compound	symmetry	functional	result
Ti6GaGe	P-6m2, No. 187	r²SCAN	nearest-neighbour Ti–Ti distance 2.76 angstrom; shortest Ti–Ga distance 2.80 angstrom; shortest Ti–Ge distance 2.80 angstrom
La5Te4S	I4/mmm, No. 139	r2SCAN+rVV10	shortest La–S distance 2.85 angstrom; shortest La–Te distance 3.19 angstrom
MnScAlS4	Imma, No. 74	r²SCAN	shortest Al–S distance 2.27 angstrom; shortest Mn–S distance 2.56 angstrom; shortest Sc–S distance 2.57 angstrom
C10H8BrN	P21/c	r2SCAN+rVV10	shortest H–N distance 1.01 angstrom; shortest C–H distance 1.08 angstrom; nearest-neighbour C–C distance 1.37 angstrom; shortest C–N distance 1.38 angstrom; shortest C–Br distance 1.93 angstrom